Computed values

formula & case & functional & remark & quadrupole coupling eQVzz/h of ⁴⁷Ti [MHz] \\
\hline
rutile O$_{2}$Ti & Ti-site Mn (Mn$_{Ti}$), charge 0, spin 3/2, about D2h symmetry, nucleus: Ti with 6 O at 1.93 to 1.99 Å, 2.93 Å from the atom with the most spin, mean of 2 alike & PBEsol on HSE06 geometries & not checked against measurements & -18.2 \\